DFT results

monoclinic PbCdBr2I2 (space group #12), 2D sheet, N = 4 layers by r²SCAN+D3(BJ) -> mean distance to the nearest neighbour 2.922 Å, height between the outermost atoms 23.38 Å, mean spacing of the layers 6.592 Å
orthorhombic intermetallic KGa(001) surface (space group #62), 12.7 Å thin film by PBEsol -> mean distance to the nearest neighbour 2.911 Å, distance between the film's outermost nuclei 10.44 Å, shortest distance between two atoms 2.416 Å
tetragonal intermetallic CaPt2Ga2(100) surface (space group #129), 6.1 Å thin film by r2SCAN -> mean distance to the nearest neighbour 2.592 Å, distance between the film's outermost nuclei 4.760 Å, shortest distance between two atoms 2.446 Å
monoclinic intermetallic Ag4Zn(001) surface (space group #12), 9.0 Å thin film by r2SCAN -> mean distance to the nearest neighbour 2.755 Å, distance between the film's outermost nuclei 7.799 Å, shortest distance between two atoms 2.718 Å
HgBiAs (space group R3m), (11-20) surface, 6.0 Å film by PBEsol -> mean distance to the nearest neighbour 2.809 Å, distance between the film's outermost nuclei 4.829 Å, shortest distance between two atoms 2.678 Å
rhombohedral Ta2RuCoSi2 (tantalum ruthenium cobalt silicide) (space group #166), (11-20) face, 7.8 Å thin film by r2SCAN -> mean distance to the nearest neighbour 2.408 Å, distance between the film's outermost nuclei 5.857 Å, shortest distance between two atoms 2.342 Å
tetragonal HfNb2VC4 (hafnium niobium vanadium carbide) (space group #139), (100) face, 11.1 Å thin film by r2SCAN -> mean distance to the nearest neighbour 2.127 Å, distance between the film's outermost nuclei 9.178 Å, shortest distance between two atoms 1.963 Å
Ni3Ge4 (space group C2/m), (001) surface, 9.3 Å film by r2SCAN -> mean distance to the nearest neighbour 2.358 Å, distance between the film's outermost nuclei 7.516 Å, shortest distance between two atoms 2.302 Å
rhombohedral intermetallic ScHf2Zr4(11-20) surface (space group #166), 7.9 Å thin film by r2SCAN -> mean distance to the nearest neighbour 3.051 Å, distance between the film's outermost nuclei 6.499 Å, shortest distance between two atoms 2.994 Å
trigonal intermetallic CoAu3Al6(11-20) surface (space group #156), 6.3 Å thin film by r2SCAN -> mean distance to the nearest neighbour 2.494 Å, distance between the film's outermost nuclei 4.607 Å, shortest distance between two atoms 2.341 Å
hexagonal TiNb2N3 (titanium niobium nitride) (space group #187), (11-20) face, 7.3 Å thin film by r2SCAN -> mean distance to the nearest neighbour 2.088 Å, distance between the film's outermost nuclei 5.712 Å, shortest distance between two atoms 1.955 Å
Ti2Al3 (space group P4/m), (110) surface, 4.4 Å film by r2SCAN -> mean distance to the nearest neighbour 2.694 Å, distance between the film's outermost nuclei 3.334 Å, shortest distance between two atoms 2.648 Å
CaYS2 (space group P4/mmm), (110) surface, 8.3 Å film by r2SCAN -> mean distance to the nearest neighbour 2.741 Å, distance between the film's outermost nuclei 5.785 Å, shortest distance between two atoms 2.607 Å
tetragonal intermetallic Y3Ag2In(101) surface (space group #123), 3.4 Å thin film by r2SCAN -> mean distance to the nearest neighbour 3.033 Å, distance between the film's outermost nuclei 2.592 Å, shortest distance between two atoms 3.003 Å
orthorhombic trilead tetraoxide (Pb3O4) (space group #55), (100) face, 13.6 Å thin film by HSE06 -> mean distance to the nearest neighbour 2.199 Å, distance between the film's outermost nuclei 12.68 Å, shortest distance between two atoms 2.115 Å
monoclinic CaY5Se6 (calcium yttrium selenide) (space group #12), (010) face, 12.1 Å thin film by r2SCAN -> mean distance to the nearest neighbour 2.834 Å, distance between the film's outermost nuclei 10.49 Å, shortest distance between two atoms 2.768 Å
tetragonal Na2SrCoO4 (sodium strontium cobalt oxide) (space group #82), (100) face, 14.2 Å thin film by r2SCAN -> mean distance to the nearest neighbour 1.989 Å, distance between the film's outermost nuclei 13.26 Å, shortest distance between two atoms 1.703 Å
orthorhombic In2MnTeO8(010) surface (space group #65), 10.4 Å thin film by r2SCAN -> mean distance to the nearest neighbour 1.944 Å, distance between the film's outermost nuclei 9.392 Å, shortest distance between two atoms 1.838 Å
NbIrCuAl (space group F-43m), (110) surface, 8.7 Å film by r2SCAN -> mean distance to the nearest neighbour 2.570 Å, distance between the film's outermost nuclei 6.587 Å, shortest distance between two atoms 2.502 Å
Fe5Ni6Ge (space group Immm), (001) surface, 5.2 Å film by PBEsol -> mean distance to the nearest neighbour 2.447 Å, distance between the film's outermost nuclei 3.708 Å, shortest distance between two atoms 2.422 Å
VPt8 (space group I4/mmm), (110) surface, 17.6 Å film by r2SCAN -> mean distance to the nearest neighbour 2.669 Å, distance between the film's outermost nuclei 15.59 Å, shortest distance between two atoms 2.589 Å
orthorhombic WMo4Ge10 (tungsten molybdenum germanide) (space group #69), (010) face, 8.2 Å thin film by r2SCAN -> mean distance to the nearest neighbour 2.641 Å, distance between the film's outermost nuclei 6.758 Å, shortest distance between two atoms 2.622 Å
Rb2NaHgF6 (space group I4/m), (100) surface, 12.3 Å film by r2SCAN -> mean distance to the nearest neighbour 2.257 Å, distance between the film's outermost nuclei 11.58 Å, shortest distance between two atoms 2.040 Å
orthorhombic intermetallic CaYRhGa(010) surface (space group #38), 8.1 Å thin film by r2SCAN -> mean distance to the nearest neighbour 2.687 Å, distance between the film's outermost nuclei 6.452 Å, shortest distance between two atoms 2.431 Å
monoclinic NiBi2F8 (nickel bismuth fluoride) (space group #12), 2D sheet, N = 2 layers by r²SCAN+rVV10 (remark: not the ground state) -> mean distance to the nearest neighbour 2.153 Å, height between the outermost atoms 6.629 Å, mean spacing of the layers 4.020 Å
tetragonal intermetallic Ag8In(100) surface (space group #139), 8.7 Å thin film by r2SCAN -> mean distance to the nearest neighbour 2.844 Å, distance between the film's outermost nuclei 7.109 Å, shortest distance between two atoms 2.835 Å
MgIr2Sn2, (10-10) film, about 12 Å thick (on the ordered crystal's own axes), with Pt for the outermost Ir by PBEsol -> mean distance to the nearest neighbour 2.654 Å, height between the outermost atoms 10.35 Å, distance from a replaced site to the nearest atom of the rest of the film 2.598 Å
Sr4SbTe2Cl (space group I4/mmm), (100) surface, 16.3 Å film by HSE06 -> mean distance to the nearest neighbour 3.218 Å, distance between the film's outermost nuclei 13.52 Å, shortest distance between two atoms 3.101 Å
hexagonal intermetallic HfNiAl(10-10) surface (space group #189), 11.8 Å thin film by r2SCAN -> mean distance to the nearest neighbour 2.517 Å, distance between the film's outermost nuclei 10.48 Å, shortest distance between two atoms 2.407 Å
ZrSeTe (space group Cm), sheet, 1 layer by r²SCAN+D3(BJ) -> mean distance to the nearest neighbour 2.754 Å, height between the outermost atoms 3.668 Å, lattice constant a 3.893 Å, lattice constant b 13.51 Å
ZrS, (100) film, about 9 Å thick, with Se for the outermost S by PBEsol -> mean distance to the nearest neighbour 2.561 Å, height between the outermost atoms 7.919 Å, distance from a replaced site to the nearest atom of the rest of the film 2.707 Å
NaCl-type cerium monoxide(001) surface, 14.8 Å thin film by r2SCAN -> mean distance to the nearest neighbour 2.451 Å, distance between the film's outermost nuclei 12.54 Å, shortest distance between two atoms 2.386 Å